Calculated properties

We ran PBEsol on Cd2InAl3O8 [Cm] and found that its lattice constant a is 18.00 Å, its lattice constant b is 3.201 Å, its lattice constant c is 5.587 Å, its density is 5.695 g/cm³, its mean distance to the nearest neighbour is 1.948 Å and its β of the conventional cell is 96.48 °. We ran PBE on TaNb5N6 [#187] (20 GPa) and found that its density of states within about 0.4 eV of the Fermi level is 0.194 states/eV per atom. When TiWO5 [#38] (under biaxial strain of +1.2% in the (001) plane) is calculated with PBE (remark: doubtful: the average over energy may be far from the value at the Fermi level itself, and can even change the other way), the density of states within about 0.2 eV of the Fermi level is 0.083 states/eV per atom. We ran r²SCAN on TiV2NbO8 [#65] (under biaxial strain of +2.4% in the (100) plane) and found that its net moment is 0.25 μB per atom.